Computed values

CsGeSb (P3m1, no. 156) by PBEsol -> B0 28 GPa
GaIBr (C2/m, no. 12) by HSE06+D3(BJ) -> B0 12 GPa
RbKCu2Se2 (P-3m1) by PBEsol -> B0 40 GPa
ScNb₂B₆ (P6/mmm, no. 191) by HSE06 -> B0 276 GPa
ZrCuAl2 (P4/mmm) by PET-MAD-S 1.6 (machine-learned potential) -> B0 106 GPa
Al3P2As (Imm2) by PBEsol -> B0 82 GPa
Ta₄CuGa (I422, no. 97) by HSE06 -> B0 209 GPa
SrIr₂As₂ (I4/mmm, no. 139) by PBEsol -> B0 101 GPa
Li₃MgLa₂Pd₄ (C222, no. 21) by PET-MAD-S 1.6 (machine-learned potential) -> B0 59 GPa
Ca₂CuNi₂ (Immm, no. 71) by PBEsol -> B0 72 GPa
Lu₃CuO₆ (P1̄, no. 2) by PBEsol -> B0 164 GPa
magnesium pyrovanadate (Mg₂V₂O₇) (C2/m, no. 12) by PBEsol -> B0 112 GPa
Zr₂Co₂NiIr (C2/m, no. 12) by PBEsol -> B0 219 GPa
MgZrIrMn (F-43m) by HISS -> B0 136 GPa
HfTiMnIr (P4mm) by HSE06 -> B0 214 GPa
CrAu₈ (I4/mmm, no. 139) by MACE-MPA-0 (machine-learned potential) -> B0 135 GPa
TiNbSi (I4mm, no. 107) by PBEsol -> B0 169 GPa
W₆RuCo (Pm3̄, no. 200) by PET-OMat-S (machine-learned potential) -> B0 270 GPa
TiMnGa (I4mm) by PBEsol -> B0 173 GPa
PbZn₃Se₂Te₂ (Amm2, no. 38) by PBEsol -> B0 45 GPa
K₂AcLaS₄ (P2/m, no. 10) by PBEsol -> B0 38 GPa
HfAuCu4 (F-43m) by HSE06 -> B0 153 GPa
Ta₆C₃N (R3, no. 146) by MACE-MPA-0 (machine-learned potential) -> B0 304 GPa
VCu₄ (C2/m, no. 12) by PET-OMat-S (machine-learned potential) (remark: not the ground state) -> B0 124 GPa